DFT results

According to r2SCAN+rVV10, the band of the Si-O stretch of OH bonded to Si (mixed with the motion of the slab's own bonds; the lower in wavenumber of 2 such; one mode per cell) at the reacting site before the step O-H* + SiPh(OMe)3 → O-SiPh(OMe)2* + MeOH on a-SiO2 surface at a coverage of 4.1 OH/nm² (1.5 nm² cell) (remark: one small patch, and a learned potential made the glass; less sure, as it couples to atoms that were held) has a share of the assigned vibration in the band of 60 %.
According to r2SCAN+rVV10, the band of the Si-Si stretch of SiH3 bonded to Si (mixed with the motion of the slab's own bonds; 2 modes per cell) at the reacting site after the step Si2H6(g) → SiH3* + SiH3* (at an adatom and the nearest rest atom (bare Si and bare Si)) on clean Si(111)-2×2 with adatoms (1.5 nm² cell) (remark: the product may have lower forms; less sure, as it couples to atoms that were held) has a share of the assigned vibration in the band of 71 %.
According to r2SCAN+rVV10, the band of the bend of NH bonded to two Si (the lower in wavenumber of 2 such; one mode per cell) at the reacting site before the step N-H* + SiMe2(NMe2)2 → N-SiMe2(NMe2)* + HNMe2 on β-Si3N4(0001) (NH2: 6.0 nm⁻², NH: 6.0 nm⁻²) (1.5 nm² cell) (remark: less sure, as it couples to atoms that were held) has a share of the assigned vibration in the band of 79 %.